DFT results

Calculations on Cu2Sb-type AlMnGe [P4/nmm, No. 129] with PBEsol yield a ħω_p (majority spin) of 2.5 eV, a majority-spin electron–phonon coupling constant λ of 0.23, an electron–phonon transport coupling constant λtr for majority-spin carriers of 0.28, a plasma frequency of the minority-spin carriers of 1.5 eV, a minority-spin DOS at EF of 0.59 per eV per atom and an electron-phonon coupling strength in the minority spin channel of 1.73.
Calculations on SrMgIn3 [I-4m2] with r2SCAN yield a plasma frequency along the a axis of 4.8 eV and a Drude plasma energy ħω_p in the c direction of 3.1 eV.
With r2SCAN, we obtain for alpha-ZrSi [Pnma] a plasma frequency of 2.8 eV, an rms Fermi velocity √⟨v_F²⟩ of 0.50 ×10⁶ m/s, an electron–phonon coupling-weighted log-average phonon energy ħω_log of 26 meV, a coupling-weighted RMS phonon energy of 30 meV, an Eliashberg function moment 2∫ω α²F(ω) dω of 140 meV² and a λ-weighted median phonon energy of 23 meV.
Calculations on Al2Ho [Fd-3m, No. 227] with r2SCAN yield a plasma frequency of 3.8 eV, an rms Fermi velocity √⟨v_F²⟩ of 0.41 ×10⁶ m/s, a DOS at EF summed over both spin channels of 0.65 per eV per atom, an electron-phonon interaction constant λel-ph of 0.43, an electron-phonon coupling parameter for transport of 0.44 and a phonon energy at 50% of the integrated transport EPC strength λtr of 22 meV.